With ωB97X-D3(BJ), we obtain for the gas-phase addition WOF4 + H2S → W(OH)(SH)F4 a q(W) (Hirshfeld, product) of 0.85 e.